Computed values

Task: estimate the rev-vdW-DF2 result for an isolated Cl adatom on clean, distorted cubic TaN(100) (remark: the same calculation in r2SCAN+rVV10 missed its lab check on barriers; the saddle is unconfirmed; a soft, vacancy-free slab, unlike the real crystal).
Answer: hopping diffusion barrier along the second easiest direction 0.498 eV

Q: What does rev-vdW-DF2 give for a single Au adatom on Si(100)-(2×1):H (1 H per Si dimer atom) (remark: the same calculation in r2SCAN+rVV10 missed its lab check on barriers; it has partly or wholly broken a bond of the surface)?
A: The hopping diffusion barrier along the second easiest direction is 1.133 eV.

Q: What does PBEsol give for an isolated Mo adatom on Ta(110) whose top layer contains Bi at a fraction of 1/4 (remark: not checked against measurements; the adatom is metastable, as it's lower once it enters or rearranges the surface; it may sink or react before it hops; the adatom is partly embedded, or the surface buckles under it; probably depends on the cell's size; the added element's arrangement is assumed)?
A: The hopping diffusion barrier along the second easiest direction is 1.166 eV.

Task: estimate the PBEsol result for a single ruthenium adatom on copper (110) subjected to 3% in-plane biaxial compression (remark: not checked against measurements; the adatom is metastable, as it's lower once it enters or rearranges the surface).
Answer: hopping diffusion barrier along the second easiest direction 2.266 eV and energy barrier for the exchange mechanism with a surface atom 0.181 eV

Q: What does rev-vdW-DF2 give for a single molybdenum adatom on a bare GaN(101̄0) surface (remark: the same calculation in r2SCAN+rVV10 missed its lab check on barriers; the adatom is metastable, as it's lower once it enters or rearranges the surface; assumes that the spin changes freely along the path)?
A: The hopping diffusion barrier along the second easiest direction is 2.311 eV.

Q: What does HSE06//r2SCAN+rVV10 give for a single chlorine adatom on a bare AlN(101̄0) surface (remark: the same calculation in r2SCAN+rVV10 missed its lab check on barriers)?
A: The hopping diffusion barrier along the second easiest direction is 1.758 eV.

Task: estimate the PBEsol result for an isolated Al adatom on Al(111) with in-surface Co at a concentration of 1/4 ML (remark: not checked against measurements; the search for paths was incomplete; a lower route may have been missed; the adatom is partly embedded, or the surface buckles under it; probably depends on the cell's size; the clean slab's structure differs between functionals; the added element's arrangement is assumed).
Answer: hopping diffusion barrier along the second easiest direction 1.530 eV